pyridine adsorbed on clean IrO$_{2}$(110), coverage 0.83 per nm², intact; r²SCAN+rVV10 (remark: the thin slab distorts); shortest N-Ir bond length between adsorbate and surface: 2.06 angstrom; largest adsorption-induced change in C-N bond length: 0.014 angstrom